Computed values

We ran HSE06 ΔSCF on r²SCAN geometries on an O atom (of a hydroxyl; neighbours Ga at 1.90 Å (which has 4 O), In at 2.29 Å (5 O); H at 0.985 Å; 0.98 Å from the defect) at interstitial H (charge +1; as a hydroxyl; nearest metals Ga at 2.4 Å, Zn at 2.5 Å, In at 2.7 Å, Ga at 2.8 Å and In at 3.1 Å) in amorphous InGaZnO4 (remark: a learned potential made the glass; without the cell's charged background, about 0.2 eV higher per unit of positive charge) and found that its O 1s core-level shift (CLS) from the mean O binding energy in the pristine film is 1.18 eV.
We ran LAK ΔSCF on r²SCAN geometries on an O atom (bonded to 1 W at 2.05 Å and 2 Zr at 2.14 to 2.19 Å; 2.6 Å from the defect's centre; 2.0 Å into the orthorhombic Hf0.5Zr0.5O2 from the electrode's outer plane that the polarization points towards) at H on O's site (1.1 Å outside the electrode's outer plane that the polarization points towards) in a stack of metal–insulator–metal stack of o-Hf₀.₅Zr₀.₅O₂ and two W(001) contacts, enriched in oxygen by 6.0 atoms per nm² (remark: atoms' shifts narrowly missed their lab check; one small model of the interface; the stack has a lower, rebuilt form; includes a wider rearrangement of the stack) and found that its E_B(O 1s, with defect) − E_B(O 1s, same atom without defect) is 0.49 eV.
When an O atom (bonded to 2 Si at 1.62 to 1.73 Å with an angle of 126°; 2.3 Å from the defect's centre; 0.4 Å into the Si from the interface) at interstitial H (charge -1; 2.5 Å into the Si from the interface) in a stack of SiO2 on Si(001) (model 2) is calculated with r²SCAN ΔSCF on HSE06 geometries (remark: atoms' shifts narrowly missed their lab check; one small model of the interface), the E_B(O 1s, with defect) − E_B(O 1s, same atom without defect) is -1.09 eV.
We ran PBEsol ΔSCF on r²SCAN+rVV10 geometries on an O atom (in C3H9O3Si; bonded to C and Si; accepting an H bond from O) of the adsorbed product of the step O-H* + SiPh(OMe)3 → O-Si(OMe)3* + C6H6 on SiO₂ (amorphous, 4.1 surface OH per nm²) (adsorbate coverage of 0.69 per nm²) (remark: not checked against measurements; one small patch, and a learned potential made the glass; the surface is metastable, as it has a lower form; the product may have lower forms) and found that its core-level O 1s binding-energy shift (relative to O bonded to C and Si in gaseous SiPh(OMe)3) is 0.69 eV.
We ran HSE06 ΔSCF on r²SCAN geometries on an O atom (neighbours Ga at 1.82 Å (which has 4 O), Ga at 1.87 Å (3 O), Zn at 2.04 Å (5 O); 3.13 Å from the defect) at an O vacancy (charge 0; the missing O was bonded to 1 Ga and 2 Zn; nearest metals Ga at 1.6 Å, Zn at 1.7 Å, Zn at 1.8 Å, In at 3.0 Å and Ga at 3.4 Å) in amorphous In-Ga-Zn-O (In:Ga:Zn = 5:1:3) (remark: not checked against measurements; a learned potential made the glass) and found that its O 1s core-level shift (CLS) from the mean O binding energy in the pristine film is 0.05 eV.
When an O atom (in a molecule with no bond to the surface; bonded to Ru; one of 4 alike) of intact adsorbed RuO4 on Al₂O₃ (amorphous, 7.2 surface OH per nm²) (adsorbate coverage of 0.90 per nm²) is calculated with r²SCAN ΔSCF on r²SCAN+rVV10 geometries (remark: not checked against measurements; one small patch, and a learned potential made the glass; the surface is metastable, as it has a lower form; less sure, as electrons probably drifted into a level that the hole pulls down; a charge-transfer final state, so the main line may lie higher), the O 1s XPS chemical shift referenced to the O atom bonded to Ru in the free RuO₄ molecule is -2.51 eV and the final-state contribution to the O 1s core-level shift relative to O bonded to Ru in gas-phase RuO₄ is -1.87 eV.
When an O atom (neighbours Zn at 1.92 Å (which has 4 O), Zn at 1.97 Å (4 O), Ga at 1.99 Å (5 O), Zn at 2.08 Å (4 O)) in a-GaZnO (Ga:Zn = 1:5) (quenched structure 1, no defects) is calculated with r²SCAN ΔSCF (remark: not checked against measurements; a learned potential made the glass), the O 1s core-level shift (CLS) from the mean O binding energy in the pristine film is -0.16 eV.
We ran r²SCAN ΔSCF on an O atom (neighbours Ga at 1.82 Å (which has 4 O), Zn at 1.89 Å (3 O), In at 2.11 Å (6 O)) in amorphous In-Ga-Zn-O (In:Ga:Zn = 1:1:2) (quenched structure 4, no defects) (remark: not checked against measurements; a learned potential made the glass) and found that its O 1s core-level shift (CLS) from the mean O binding energy in the pristine film is -0.18 eV.